First-principles data

| compound | space group | case | method | change in volume [%] |
|---|---|---|---|---|
| trigonal GaB3As2Sb2 | P3m1 | under 12 GPa | DFT-PBEsol | -9.483 |
| tetragonal ZnCdPbO3 | P4mm | under 3 GPa | r2SCAN+rVV10 | -6.945 |
| Pb2HfTiO6 | P4/mmm | at 10 GPa | DFT-PBEsol | -4.821 |
| ScZn2Se3F | P-6m2 | at 8 GPa | DFT-r2SCAN | -7.109 |
| hexagonal CuMg4As3 | P-6m2 | under 4 GPa | DFT-PBEsol | -10.45 |
| rhombohedral MnCo3Ni | R3m | under 4 GPa | DFT-PBEsol | -1.570 |
| tetragonal Ba2TiPbO6 | P4/mmm | under 10 GPa | DFT-PBE | -6.543 |
| trigonal PbGe7 | P3m1 | under 1 GPa | DFT-PBEsol | -1.604 |
| tetragonal Ba3HfTi2O9 | P4/mmm | under 6 GPa | DFT-PBEsol | -3.127 |
| trigonal GeBi4Te7 | P-3m1 | under 2 GPa | rVV10 | -4.734 |
| rhombohedral HfNb3N4 | R-3m | under 4 GPa | DFT-PBEsol | -1.209 |
| tetragonal Sb2S2Te | I4/mmm | under 1 GPa | DFT-PBE | -2.029 |